Simulation summary

Task: estimate the r²SCAN result for YZrP2 (R-3m).
Answer: reflectance at 450 nm 39 %, reflectance at 550 nm 33 %, reflectance at 633 nm 31 % and reflectance at 650 nm 30 %

Q: What does r²SCAN give for Ho4CoCd (F-43m)?
A: The reflectance at 450 nm is 60 %, the reflectance at 550 nm is 53 %, the reflectance at 633 nm is 52 % and the reflectance at 650 nm is 54 %.